Computed values

hybrid DFT (HSE06) run on AlN, boron-boron pair (BAl–BAl), charge -1, spin 1/2, about C1 symmetry, nucleus: Al with 4 N at 1.89 to 1.94 Å, 2.47 Å from the atom with the most spin (remark: this charge is never the stable one; the isotropic part lacks core polarization) finished: isotropic hyperfine parameter a for ²⁷Al = -10.4 MHz, axial part b of the aluminum-27 hyperfine interaction (A∥ = A_iso + 2b) = 6.38 MHz